elementary step BC* → C* + B* over Rh(111) by optB88-vdW//rev-vdW-DF2 (remark: not checked against measurements) -> reaction energy E_rxn, non-interacting separate adsorbates -0.28 eV
gaseous SbCl2⁺, singlet, cation of: antimony dichloride by ωB97X-D3(BJ) -> ZPE 0.066 eV
the reaction MoF6* → MoF5* + F* on Mo(110) precovered with 7.1 F per nm², 1.12 nm² cell by RPBE//rev-vdW-DF2 (remark: the layer rearranges into a higher form than its reference, and a lower one may exist; an adsorbed state may be short-lived; no saddle, as the path falls straight to the products; further bonds break past the saddle) -> top of the proposed energy profile, referenced to the adsorbed reactant 0.73 eV
amorphous WO3 with 4.1 OH per nm² (a model of tungsten's native oxide), reaction O-H* + Hf(OtBu)4 → O-Hf(OtBu)3* + tBuOH (Hf(OtBu)4 = tetrakis(tert-butoxo)hafnium), 1.46 nm² cell, gas at 10 Pa by transition-state theory on HSE06-D3(BJ)//r²SCAN+rVV10 (remark: r2SCAN+rVV10 missed its lab check on sticking probabilities; an upper limit; no saddle was found; one patch of a glass that a learned potential made) -> log10 of the reactive sticking coefficient at 250 °C 0.0
underdense amorphous InGaZnO4 of density 4.75 g/cm³, O atom (bonded to 1 Ga and 2 Zn; 3.96 Å from the defect) at an O vacancy holding one H (charge +1; as H on metal; the missing O was bonded to 2 Ga and 1 Zn; nearest metals Zn at 2.0 Å, Ga at 2.5 Å, Ga at 3.3 Å, In at 3.6 Å and In at 3.7 Å) by r2SCAN meta-GGA (remark: not checked against measurements; a learned potential made the glass; includes a lasting rearrangement of the glass; without the cell's charged background, about 0.2 eV higher per unit of positive charge; with the core hole its sign may differ) -> initial-state ΔBE(O 1s) vs. the O mean in the defect-free film 0.08 eV, initial-state ΔBE(O 1s) vs. the same atom without the defect -0.14 eV
clean α-Fe2O3(01-12) surface, reaction Fe* + TiCl4(g) → [1 Ti in Fe's place, with 1 Cl adsorbed]* + FeCl3(g) at a top Fe atom (originally bonded to 5 O), 1.35 nm² surface cell by HSE06-D3(BJ)//r²SCAN+rVV10 (remark: not checked against measurements) -> conversion-step reaction energy (negative = exothermic) -1.23 eV
amorphous SiO2 with a surface OH density of 4.1 nm⁻², C atom (in C5H9N2, which has no bond to the surface; bonded to 3 H and N; one of 2 alike) of reacted 1,3-dimethylimidazol-2-ylidene (turned into C5H9N2 (with H from the slab, with no bond to the surface)), surface coverage 0.69 nm⁻² by PBEsol ΔSCF on r²SCAN+rVV10 geometries (remark: not checked against measurements; one small patch, and a learned potential made the glass; the surface is metastable, as it has a lower form; other products may be lower) -> core-level C 1s binding-energy shift (relative to C bonded to 3 H and N in gaseous IMe) 0.37 eV
In-Ga-Zn oxide (amorphous, 2:1:1 metal atomic ratio), O atom (bonded to 2 In, 1 Ga and 1 Zn at 1.91 to 2.24 Å), quenched structure 1, no defects by HSE06 on r²SCAN geometries (remark: such values missed their lab check; a learned potential made the glass) -> ¹⁷O quadrupolar coupling constant C_Q 1.73 MHz